DFT results

DFT-r2SCAN run on As4 Au1 Si2 in I-42m, #121 finished: C_abs/V of a small sphere in water (400–700 nm) = 12 μm²/μm³, C_abs/V of a small sphere in water (700–1350 nm) = 5.9 μm²/μm³
DFT-r2SCAN run on VCr2 in I4/mmm finished: C_abs/V of a small sphere in water (400–700 nm) = 7.0 μm²/μm³, C_abs/V of a small sphere in water (700–1350 nm) = 5.2 μm²/μm³
DFT-r2SCAN run on Co1 Pt3 in Cmmm, #65 finished: C_abs/V of a small sphere in water (400–700 nm) = 13 μm²/μm³, C_abs/V of a small sphere in water (700–1350 nm) = 2.8 μm²/μm³
DFT-r2SCAN run on Pd4 Zn5 Zr1 in P4/mmm, #123 finished: C_abs/V of a small sphere in water (400–700 nm) = 26 μm²/μm³, C_abs/V of a small sphere in water (700–1350 nm) = 3.7 μm²/μm³
r2SCAN+rVV10 run on BaScP in P4/nmm finished: C_abs/V of a small sphere in water (400–700 nm) = 14 μm²/μm³, C_abs/V of a small sphere in water (700–1350 nm) = 13 μm²/μm³
DFT-r2SCAN run on Ag5 Sb1 in C2/m, #12 finished: C_abs/V of a small sphere in water (400–700 nm) = 16 μm²/μm³, C_abs/V of a small sphere in water (700–1350 nm) = 3.8 μm²/μm³
DFT-r2SCAN run on Ag1 C1 La2 Ni1 in P4/mmm, #123 finished: C_abs/V of a small sphere in water (400–700 nm) = 24 μm²/μm³, C_abs/V of a small sphere in water (700–1350 nm) = 7.5 μm²/μm³
DFT-r2SCAN run on Ga1 Mg8 Pd2 in Cm, #8 finished: C_abs/V of a small sphere in water (400–700 nm) = 13 μm²/μm³, C_abs/V of a small sphere in water (700–1350 nm) = 3.4 μm²/μm³
DFT-r2SCAN run on Ag5 Ca1 In2 in Immm, #71 finished: C_abs/V of a small sphere in water (400–700 nm) = 27 μm²/μm³, C_abs/V of a small sphere in water (700–1350 nm) = 2.9 μm²/μm³
DFT-r2SCAN run on Fe2 Ru1 Si1 in Pmmm, #47 finished: C_abs/V of a small sphere in water (400–700 nm) = 12 μm²/μm³, C_abs/V of a small sphere in water (700–1350 nm) = 3.4 μm²/μm³
DFT-r2SCAN run on Cu1 O4 Sr2 in I4/mmm, #139 finished: C_abs/V of a small sphere in water (400–700 nm) = 44 μm²/μm³, C_abs/V of a small sphere in water (700–1350 nm) = 14 μm²/μm³
r2SCAN+rVV10 run on Ga1 O8 Pt3 in R-3m, #166 finished: C_abs/V of a small sphere in water (400–700 nm) = 2.6 μm²/μm³, C_abs/V of a small sphere in water (700–1350 nm) = 3.8 μm²/μm³